[HSE] YCuP (P6₃/mmc), neutral copper antisite on the phosphorus site (Cu_{P}), relative to the pure elements, supercell of 24 atoms (remark: doubtful: it includes the strain energy of another functional's geometry): formation energy = 3.69 eV
[HSEsol] Ge₄C (P-1), bismuth-on-germanium substitution (Bi_{Ge}) (site 1 of 4), sublattice concentration 1/24: density of states within about 0.4 eV of the Fermi energy = 0.092 states/eV per atom
[HSE] In₂Ga₂PAs₃ (Cmm2), aluminum-on-indium substitution (Al_{In}), sublattice concentration 1/8: calculated widest gap in the density of states around EF = 1.014 eV, calculated energy of the lowest unoccupied state relative to the highest occupied state = 1.014 eV
[SevenNet-l3i5 (machine-learned potential)] Y₃Pd₂Ga (P4/mmm): GH = 17.25 GPa, aggregate Young's modulus Y (VRH) = 48.39 GPa, single-crystal elastic constant C11 = 114.0 GPa, single-crystal elastic constant C12 = 68.22 GPa, single-crystal elastic constant C13 = 68.95 GPa, single-crystal elastic constant C33 = 105.6 GPa
[WC] Ga₃BN₂P₂(11-20) surface (P3m1), slab thickness = 6.7 Å: ionization energy = 5.27 eV
[HSE12] Mg₂VI₆ (C2/m), nanosheet, thickness 1 layer: magnetization M = 0.33 Bohr magnetons per atom
[GGA-PBEsol] Ta₃Pd(100) surface (Cmmm), slab thickness = 8.6 Å: density of states within about 0.2 eV of the Fermi energy = 1.039 states/eV per atom
[MS-B86bl] TiAgAl₃ (R3m): density of states within about 0.4 eV of the Fermi energy = 0.543 states/eV per atom
[HSE] TiV₂Mo, (110) surface slab, with a thickness of about 9 Å: calculated electronic band gap = 0.00 eV
[GGA-PBEsol] KAsF6 (C2/m): calculated smallest direct gap = 5.550 eV
[HSE06+D3] ZrPt2Se5Te (Cm): avg. interlayer spacing = 6.245 Å
[r²SCAN] AlSb (Pa-3), cadmium-on-aluminum substitution (Cd_{Al}), sublattice concentration 1/16: length of lattice vector a = 7.578 Å, average nearest-neighbor distance at the 4-coordinate dopant site = 2.828 Å, volume change per atom = 0.471 %
[DFT-LDA] K₂Te₃ (Pnma), cesium-on-potassium substitution (Cs_{K}), sublattice concentration 1/24 (remark: doubtful: it includes the strain energy of another functional's geometry): substitution energy E_sub = 0.03 eV
[r²SCAN] TaSi₂ (P3₂12), tungsten-on-silicon substitution (W_{Si}), sublattice concentration 1/18: substitution energy E_sub = 2.52 eV
[HSE] MgWPt2 (P4/mmm), Cd substituting for Mg, 1 in 8: density of states within about 0.4 eV of the Fermi energy = 0.396 states/eV per atom
[GGA-PBEsol] TiPdIn (P-62m): length of lattice vector a = 7.622 Å, cell parameter along the c axis = 3.035 Å, ρ = 8.779 g/cc, mean nearest-neighbor separation = 2.742 Å, separation of the closest pair of atoms = 2.690 Å
[TASK] Sc4CoRu3C8 (I-42m): density of states within about 0.4 eV of the Fermi energy = 0.399 states/eV per atom
[GW (G0W0@r2SCAN)] MgBi₂O₆(001) surface (P4₂/mnm), slab thickness = 9.8 Å: calculated smallest direct gap = 2.402 eV; vs measured: bulk MgBi2O6 (P42/mnm): optical gap = 1.61 eV (diffuse reflectance)
[r²SCAN] Pd5Ge (C2/m): length of lattice vector a = 5.533 Å, b lattice parameter = 7.726 Å, cell parameter along the c axis = 8.468 Å
[HSEsol] CrPd₃Au(001) surface (C2/c), slab thickness = 9.0 Å (remark: not the ground state; doubtful: it includes the strain energy of another functional's geometry): E_surf = 1.38 J m⁻²
[GGA-PBEsol] PbS(11-20) surface (P6₃/mmc), slab thickness = 4.1 Å: E_vac − E_CBM = 3.40 eV; vs measured: PbS (Fm-3m): electron affinity = 4.6 eV (300 K)
[DFT-LDA] GaBP₂ (P-4m2), neutral interstitial hydrogen atom (Hᵢ), supercell of 32 atoms: calculated energy of the lowest unoccupied state relative to the highest occupied state = 0.000 eV
[r²SCAN] TiMnCu4Ga2 (P4/mmm): atomic volume = 13.2 A^3/atom
[HSE] LaNiAgSi₂ (P4/nmm), neutral silver vacancy defect (Vac_{Ag}), supercell of 30 atoms: density of states within about 0.4 eV of the Fermi energy = 0.316 states/eV per atom